First-principles data

Compound & Symmetry & Case & experimental value & Method & Remark & Computed band gap [eV] \\
\hline
Rb$_2$K$_4$Kr$_3$Te$_3$ & I4/mmm & - & - & HSE06 & - & 3.10 \\
La$_2$PdH$_3$O$_2$ & C2/m & - & - & HSE06 & - & 0.28 \\
Ba$_3$Dy$_4$O$_9$ & R32 & - & - & HSE06 & 4f levels left out & 4.78 \\
NaGaBr$_2$Cl$_2$ & Cmcm & - & - & DD-r2SCANH with spin-orbit coupling & - & 6.96 \\
AgBiS$_2$ & P3m1 & - & AgBiS2 (phase not stated): optical gap = 0.9 eV (reflectivity) & r2SCAN+D4 & - & 0.95 \\
Pb$_2$GeSiO$_6$ & R$\bar{3}$ & - & - & HSE06 & - & 3.66 \\
LiZnHB$_2$O$_5$ & P1 & - & - & DD-r2SCANH with spin-orbit coupling & - & 8.24 \\
MgTe & P4$_2$/mnm & - & MgTe (phase not stated): band gap = 3.5 eV (approximate value) & HSE06 & - & 3.28 \\
Ta$_2$Ir & P6$_3$/mmc & - & - & r²SCAN & - & 0.00 \\
SrCdSbF & P4/nmm & - & - & DD-r2SCANH with spin-orbit coupling & - & 1.41 \\
Nb$_5$Si$_3$B & P6$_3$/mcm & - & - & r²SCAN & - & 0.00 \\
CsLi$_2$NbS$_4$ & I$\bar{4}$2m & - & - & r²SCAN & - & 2.37 \\
LaRh$_4$B$_4$ & P4$_2$/n & - & - & PBE & - & 0.00 \\
AgHg$_2$GaSe$_4$ & I$\bar{4}$2m & - & - & HSE06 & - & 0.60 \\
SbSI & Pnma & - & optical gap = 1.95 eV (paraelectric, 300 K, optical absorption edge) & HSE06 & - & 2.33 \\
Lu$_2$HgS$_4$ & Fd$\bar{3}$m & - & - & r²SCAN & - & 0.63 \\
NaCu2InI6 & R3 & - & - & r2SCAN+rVV10 & - & 1.10 \\
Cs4Pb9 & I4mm & - & - & r²SCAN & - & 0.99 \\
iron(II) molybdate (FeMoO4) & F-43m, #216 & - & - & HSE06 & - & 1.24 \\
beta-Mg$_2$P$_2$O$_7$ & C2/m & - & - & DD-r2SCANH & - & 9.91 \\
Rb$_3$ScCl$_6$ & R$\bar{3}$m & spin polarization neglected & - & r2SCAN+U & - & 4.53 \\
Ba$_2$SbH & P4/nmm & - & - & DD-r2SCANH with spin-orbit coupling & - & 1.27 \\
KRh6Ge4 & P-6m2 & - & - & r²SCAN & - & 0.00 \\
Ba$_3$MnNb$_2$O$_9$ & P$\bar{3}$m1 & - & - & r2SCAN+U & - & 1.93 \\
Cs3Mn4Sb2Cl17 & P-3m1 & - & - & r2SCAN+U+rVV10 & - & 2.23 \\
CsAgO2 & Cmcm & - & - & DD-r2SCANH with spin-orbit coupling & - & 3.87 \\
Ag$_2$CuPtO$_4$ & P2/m & - & - & r²SCAN & - & 0.80 \\
Ca$_2$Mn$_5$Sn$_3$ & I4/mmm & - & - & r²SCAN & - & 0.00 \\
Mn$_3$Fe$_2$Se$_6$ & C2 & - & - & r²SCAN & - & 0.88 \\
RaAgF$_6$ & P$\bar{1}$ & - & - & r²SCAN & - & 0.73 \\
Rb2BaCaBr6 & Fm-3m & - & - & DD-RSH-CAM with spin-orbit coupling & - & 6.98 \\
tetragonal KH$_2$PO$_4$ & - & - & band gap = 6.95 eV (298 K) & DD-r2SCANH & - & 10.34 \\